DFT results

Task: estimate the optB86b-vdW result for Pd2NiSn4 (R-3m, No. 166).
Answer: DOS near EF (about ±0.2 eV) 0.387 states/eV per atom

Q: What does DFT (r2SCAN) give for Ta3PtN (Pmmm, No. 47) (fixed V3PtN cell)?
A: The DOS near EF (about ±0.2 eV) is 0.562 states/eV per atom.